Ca3TeSe2 (space group Immm) | the study of doping limits (r²SCAN+rVV10, against HSE06's band edges) | E$_{pin}$(p-type) − E$_{VBM}$ -0.58 eV | n-type dopability limit below the conduction-band minimum (CBM) -1.17 eV | higher of the two doping limits, each measured into the gap from its band edge -0.58 eV
Ba3PtO4 (space group I4/mmm) | the study of doping limits (r²SCAN, against HSE06's band edges) | E$_{pin}$(p-type) − E$_{VBM}$ -0.07 eV
Cu$_{3}$PS$_{4}$ (space group P$\bar{4}$3m) | the study of doping limits (r²SCAN, against HSE06's band edges) | E$_{pin}$(p-type) − E$_{VBM}$ -0.90 eV | n-type dopability limit below the conduction-band minimum (CBM) -0.09 eV
NaLiSc$_{2}$Te$_{4}$ (space group P$\bar{3}$m1) | the study of doping limits (r²SCAN+rVV10, against HSE06's band edges) | E$_{pin}$(p-type) − E$_{VBM}$ -0.19 eV | n-type dopability limit below the conduction-band minimum (CBM) -0.37 eV
GeSi$_{2}$ (space group Imma) | the study of doping limits (r²SCAN, against HSE06's band edges) | E$_{pin}$(p-type) − E$_{VBM}$ -1.50 eV | n-type dopability limit below the conduction-band minimum (CBM) -0.90 eV
InGa$_{15}$As$_{16}$ (space group P3m1) | the study of doping limits (r²SCAN, against HSE06's band edges) | E$_{pin}$(p-type) − E$_{VBM}$ -0.98 eV | n-type dopability limit below the conduction-band minimum (CBM) -0.29 eV
Ba4GeP4 (space group P-43n) | the study of doping limits (r²SCAN, against HSE06's band edges) | E$_{pin}$(p-type) − E$_{VBM}$ 0.24 eV | n-type dopability limit below the conduction-band minimum (CBM) 0.16 eV
GeO$_{2}$ (space group Pbcn) | the study of doping limits (r²SCAN, against HSE06's band edges) | E$_{pin}$(p-type) − E$_{VBM}$ 1.07 eV | n-type dopability limit below the conduction-band minimum (CBM) -1.18 eV